At the optB88-vdW//r²SCAN+rVV10 level, the reaction [C4H11O3P]* + Ru(dmbd)(CO)3 → [C4H11O3P]Ru(dmbd)(CO)2* + CO (Ru(dmbd)(CO)3 = tricarbonyl(2,3-dimethylbutadiene)ruthenium) at a full inhibitor layer of butylphosphonic acid (bound by BuPO3H2 → PC4H10O3* + ½ H2; 5.7 per nm²), less one molecule per cell, on bare ruthenium(0001) (1.57 nm² of surface per supercell) (remark: not checked against measurements; a spectator ligand has slipped on or left its metal; the reference layer relaxed to a lower form) shows a reaction energy with the products still adsorbed, referenced to the separated reactants of 2.03 eV and a reaction energy including product desorption, relative to the separated reactants of 2.02 eV.